Simulation summary

Task: estimate the DFT (r2SCAN) result for the (101̄3) face of barium magnesium molybdenum oxide BaMgMo₃O₈ in P6₃mc, No. 186 (remark: may be polar).
Answer: surface energy γ 1.07 J m-2

Task: estimate the DFT (r2SCAN) result for the (01-1) surface of Zn4Si8O17(BO3)2 in P1.
Answer: surface energy γ 1.05 J m-2

Q: What does DFT (r2SCAN) give for the (112̄0) face of Ba₂Sr₃P₃H in P6₃cm, No. 185?
A: The surface energy γ is 0.61 J m-2.

Q: What does DFT (r2SCAN) give for the (111) surface of Ni3GaH in Pm-3m (no spin)?
A: The surface energy γ is 1.75 J m-2.